1. Y₃BO₃N₂ (No. 160): r2SCAN crystallographic density Dx 4.67 g cm⁻³, atomisation energy per atom 6.86 eV/atom
2. Al9P (Pm), no spin: r2SCAN crystallographic density Dx 2.63 g cm⁻³, atomisation energy per atom 3.64 eV/atom, total DOS at the Fermi energy 0.307 per eV per atom
3. TiFeOs₂ (No. 225): r2SCAN crystallographic density Dx 14.39 g cm⁻³, atomisation energy per atom 6.65 eV/atom, total DOS at the Fermi energy 0.73 per eV per atom
4. Hf2Zr2Mn6InGa (P-3m1): r2SCAN crystallographic density Dx 8.34 g cm⁻³, atomisation energy per atom 4.31 eV/atom, total DOS at the Fermi energy 0.782 per eV per atom
5. Sr₇LaGe₂V₆O₂₄ (No. 166): r2SCAN crystallographic density Dx 5.81 g cm⁻³, atomisation energy per atom 5.94 eV/atom, total DOS at the Fermi energy 0.319 per eV per atom
6. Na₃AgPd₂Te₄ (No. 31): r²SCAN+rVV10 crystallographic density Dx 5.79 g cm⁻³, decomposition energy ΔEd (compound minus competing phases) 55 meV per atom, atomisation energy per atom 3.17 eV/atom
7. DyZr3N2 (I4/mmm): r2SCAN crystallographic density Dx 7.57 g cm⁻³, decomposition energy ΔEd (compound minus competing phases) 103 meV per atom, total DOS at the Fermi energy 0.44 per eV per atom
8. Mo3Al4B2 (P21/m): r2SCAN crystallographic density Dx 5.90 g cm⁻³, decomposition energy ΔEd (compound minus competing phases) 139 meV per atom, atomisation energy per atom 5.15 eV/atom, total DOS at the Fermi energy 0.49 per eV per atom